tetragonal LaMg2PtAu in No. 107 by r2SCAN → states at the Fermi level 0.57 per eV per atom
tetragonal Ca2Pt4Si3As in No. 115 by r2SCAN → states at the Fermi level 0.42 per eV per atom
Co2RhIr3 in R-3m by r2SCAN → states at the Fermi level 1.09 per eV per atom
orthorhombic WNi2Rh in No. 62 by r2SCAN → states at the Fermi level 0.63 per eV per atom
trigonal NbV8W3 in No. 156 by r2SCAN → states at the Fermi level 0.54 per eV per atom
Y2TiRh4P3 in P-4m2 by r2SCAN → states at the Fermi level 0.51 per eV per atom
orthorhombic Mg6PtAg5 in No. 65 by r2SCAN → states at the Fermi level 0.30 per eV per atom
Y2ScRhPd2Sn3 in Amm2 by r2SCAN → states at the Fermi level 0.38 per eV per atom
rhombohedral Ag6NbF12 in No. 148 by r2SCAN → states at the Fermi level 0.35 per eV per atom
monoclinic Ca2Pt2In3Sn in No. 8 by r2SCAN → states at the Fermi level 0.33 per eV per atom
cubic Mn2TiSn in No. 225 by r2SCAN → states at the Fermi level 0.64 per eV per atom
tetragonal Zr5Pd in No. 123 by r2SCAN → states at the Fermi level 1.04 per eV per atom